| Compound | Symmetry | Theory | E_f [eV atom⁻¹] |
|---|---|---|---|
| NiAu₂CuSn₂ intermetallic | Immm, no. 71 | r²SCAN | -0.1 |